Calculated properties

- CeFe4Al8 in I4/mmm: r²SCAN magnetic moment 0.0 Bohr magnetons per atom